First-principles data

Pd8SiAs2 (C2/m)
functional: DFT (r2SCAN)
main component Vzz of the EFG tensor at Si: 1.97 ×10²¹ V/m²
Si quadrupolar asymmetry parameter ηQ: 0.76
main component Vzz of the EFG tensor at As: 3.14 ×10²¹ V/m²
As quadrupolar asymmetry parameter ηQ: 0.63
magnitude of CQ(As): 23.6 MHz
highest pure quadrupole resonance frequency of arsenic: 12.6 MHz

VFeCoGe (F-43m)
functional: DFT (r2SCAN)
real part of the dielectric constant at a wavelength of 633 nm: 22
Im(ε) at 633 nm: 50

GeAt2 (R-3m)
functional: r²SCAN+rVV10
number of 4s electrons per germanium atom in filled states: 2.0
VBM-referenced center of mass of the occupied Ge 4s partial DOS: -6.98 eV
number of 4p electrons per germanium atom in filled states: 2.0
VBM-referenced center of mass of the occupied Ge 4p partial DOS: -3.24 eV
number of 6p electrons per astatine atom in filled states: 5.1
VBM-referenced center of mass of the occupied At 6p partial DOS: -2.09 eV

Tl2MnI2Br4 (C2/m)
functional: r²SCAN+U+rVV10
number of 6s electrons per thallium atom in filled states: 2.0
occupied Tl 6s band centre relative to EF: -4.09 eV
number of 6p electrons per thallium atom in filled states: 0.8
number of 3d electrons per manganese atom in filled states: 5.2
occupied Mn 3d band centre relative to EF: -4.22 eV
number of 5p electrons per iodine atom in filled states: 5.2